First-principles data

| formula | symmetry | system | theory | remark | result |
|---|---|---|---|---|---|
| Rb2IBrF2 | Cmcm | - | PBEsol | - | direction-averaged hole mass m_h (harmonic mean) 1.590 mₑ; RbIF–RbBrF mixing energy (I4/mmm endmembers as reference) -12.37 meV per atom |
| CaCdPH | P63mc | - | r2SCAN | - | direction-averaged hole mass m_h (harmonic mean) 0.650 mₑ |
| K2Sc2TeSeS2 | Cm | - | WC | - | direction-averaged hole mass m_h (harmonic mean) 0.338 mₑ |
| Ba3GeO | I4/mcm | - | r2SCAN | doubtful: the gap is so narrow that the bands may be inverted | direction-averaged hole mass m_h (harmonic mean) 0.125 mₑ |
| InSe3 | P1 | - | HISS | doubtful | direction-averaged hole mass m_h (harmonic mean) 0.896 mₑ |
| Cd2ZnSeTe2 | I-4m2 | - | r2SCAN | - | direction-averaged hole mass m_h (harmonic mean) 0.223 mₑ |
| Bi2Sb2S3Se3 | Pmc21 | sheet, 2 layers | HISS | doubtful | direction-averaged hole mass m_h (harmonic mean) 1.376 mₑ |
| FrCs3CuBr3 | Amm2 | - | HSE06 | - | direction-averaged hole mass m_h (harmonic mean) 2.063 mₑ; Fr4CuBr3–Cs4CuBr3 mixing energy (Cmmm endmembers as reference) -0.167 meV per atom |
| Au3TaSeS3 | R3m | - | PBEsol | - | direction-averaged hole mass m_h (harmonic mean) 0.467 mₑ; isotropic shear modulus μ (Hill approximation) 20.36 GPa; modulus of elasticity (Hill average) 52.23 GPa; maximum zone-centre vibrational frequency of the computational cell 374.2 cm^-1; Au3TaSe4–Au3TaS4 mixing energy (P-43m endmembers as reference) -3.451 meV per atom; Poisson's ratio from the Hill-averaged bulk and shear moduli 0.283 |
| GeSSe | P21/c | - | LDA | doubtful | direction-averaged hole mass m_h (harmonic mean) 0.698 mₑ |
| ZrPt2S2Se4 | Cm | sheet, 1 layer | r²SCAN+D3(BJ) | - | direction-averaged hole mass m_h (harmonic mean) 0.866 mₑ |
| Y3Sc2InN6 | Cmmm | - | GAM | - | direction-averaged hole mass m_h (harmonic mean) 0.338 mₑ |